{"formula": "gas-phase dissociation AlH(NEt2) → Al(NEt2) + H", "xc": "r2SCAN-D4//ωB97X-D3(BJ)", "remark": "not checked against measurements", "bond dissociation energy D_0 [eV]": 2.00}
{"formula": "gas-phase dissociation BMe3(NMe3) → BMe3 + NMe3", "xc": "ωB97M-V//ωB97X-D3(BJ)", "remark": "not checked against measurements", "bond dissociation energy D_0 [eV]": 0.66}
{"formula": "the gas-phase dissociation ZnMe(OEt) → ZnMe + OEt", "xc": "r2SCAN-D4//ωB97X-D3(BJ)", "remark": "not checked against measurements; a structure keeps a stray imaginary mode", "bond dissociation energy D_0 [eV]": 3.52}
{"formula": "the gas-phase dissociation HfMeCl3 → HfMeCl2 + Cl", "xc": "CCSD(T)//ωB97X-D3(BJ)", "remark": "not checked against measurements", "bond dissociation energy D_0 [eV]": 5.40}